m-HfO₂, Sn–Ti complex (Sn_Hf–Ti_Hf), charge -1, spin 1/2, about C1 symmetry, nucleus: O with 1 Hf at 2.01 Å, 1 Sn at 2.02 Å and 1 Ti at 2.06 Å, 2.06 Å from the atom with the most spin by DD-PBE0 on HSE06 geometries → isotropic ¹⁷O hyperfine coupling a 2.66 MHz, axial ¹⁷O hyperfine coupling b (A∥ = a + 2b) -0.61 MHz, quadrupole coupling eQVzz/h of ¹⁷O -3.02 MHz, net spin on the atom (in its Voronoi cell) 0.002 electrons